r2SCAN with semicore states run on amorphous mixed oxide of indium, gallium and zinc in the atomic proportions 1:3:6, Ga atom (bonded to 5 O at 1.82 to 2.06 Å), defect-free, quenched sample 4 (remark: such values missed their lab check; a learned potential made the glass) finished: C_Q (e²qQ/h) of ⁷¹Ga = -11.9 MHz
r²SCAN run on amorphous mixed oxide of indium, gallium and zinc in the atomic proportions 2:1:1, Ga atom (bonded to 5 O; 3.95 Å from the defect) at an O vacancy holding two H (charge +2; as one H on metal and a hydroxyl; the missing O was bonded to 3 In and 1 Zn; nearest metals Zn at 1.8 Å, In at 2.1 Å, In at 2.4 Å, In at 2.4 Å and Ga at 3.8 Å) (remark: such values missed their lab check; a learned potential made the glass) finished: C_Q (e²qQ/h) of ⁷¹Ga = 18.8 MHz, asymmetry ηQ of the quadrupole coupling tensor = 0.34
r²SCAN run on amorphous mixed oxide of indium, gallium and zinc in the atomic proportions 1:2:1, Ga atom (with a share of the trapped electrons; neighbours O at 1.88, 1.88 and 1.89 Å; nearest metal In at 2.67 Å; 1.57 Å from the defect) at an O vacancy (charge 0; the missing O was bonded to 1 In, 2 Ga and 1 Zn; nearest metals Ga at 1.6 Å, In at 1.6 Å, Zn at 1.9 Å, Ga at 3.2 Å and Ga at 3.2 Å) (remark: such values missed their lab check; a learned potential made the glass; includes a lasting rearrangement of the glass) finished: C_Q (e²qQ/h) of ⁷¹Ga = 7.0 MHz, asymmetry ηQ of the quadrupole coupling tensor = 0.39
ωB97X-D3(BJ) run on gaseous WI2⁺, quartet, cation of: tungsten diiodide finished: E_ZPE = 0.034 eV
rev-vdW-DF2 run on MoF adsorbed on Si-terminated Mo3Si(110) finished: Bader charge on the adsorbate (net) = 0.10 e, adsorption-induced work function shift Δφ for a surface area of 1.35 nm² per adsorbate = 0.42 eV, highest adsorbate normal-mode frequency (harmonic approximation) = 604 cm-1
ωB97M-V//ωB97X-D3(BJ) run on gas-phase dissociative electron attachment e⁻ + Ti(vinyl)(OMe)3 → Ti(OMe)3 + C2H3⁻ (remark: not checked against measurements) finished: 0 K thermochemical limit for the reaction = 1.96 eV
HSE06-D3(BJ)//r2SCAN+rVV10 run on fluorinated alpha-Al2O3(0001), 15.3 F/nm², ligand transfer F* + HI → I* + HF, which hands I to a top Al atom (originally bonded to 3 O and 3 F), 1.37 nm² cell (remark: r2SCAN+rVV10 missed its lab check on barriers; a lower path may exist) finished: activation energy Ea, referenced to the adsorbed state = 3.54 eV, transition-state energy relative to the separated reactants = 3.30 eV, reverse reaction barrier with an intermediate as the initial state = 1.94 eV, overall barrier including desorption (largest rise from any state to a later one) = 3.54 eV
ωB97M(2)//PBE0-D3(BJ) run on the gas-phase reaction Al(nPr)3 → Al(nPr)2 + nPr (remark: not checked against measurements) finished: bond dissociation enthalpy, ΔH_298 = 333.7 kJ/mol
r2SCAN+rVV10 run on Na adatom on free-standing 1H-MoSe2 monolayer with a MoSe_3 vacancy cut from the upper face, one Mo removed with three of its Se neighbours, where it lands from above (remark: this method missed its lab check) finished: z (mid-plane of the sheet = 0) = 2.47 Å
RPBE on rescaled r2SCAN geometries run on Ta (Im-3m), free-standing 3.04 nm thick (110) film, 13 atomic layers (remark: this method missed its lab check on elements' work functions) finished: work function = 4.61 eV
ωB97M-V without VV10//ωB97X-D3(BJ) run on gaseous AlCl, name: aluminium monochloride (remark: not checked against measurements) finished: mean static electronic polarisability = 7.84 Å^3
r2SCAN ΔSCF on r2SCAN+rVV10 geometries run on bare cubic TaN(100), distorted, C atom (bonded to 3 H and Si; one of 4 alike) of intact adsorbed SiMe3(NHSiMe3), coverage 0.65 per nm² (remark: its lab check passed, but had no case like this; the thin slab distorts; the surface is metastable, as it has a lower form; the slab is probably too thin, so it may be 0.4 eV off; at best metastable, as a reacted form is lower; the hole is probably overscreened in this small cell) finished: C 1s core-level binding energy relative to EF (calibrated against one experimental peak) = 285.93 eV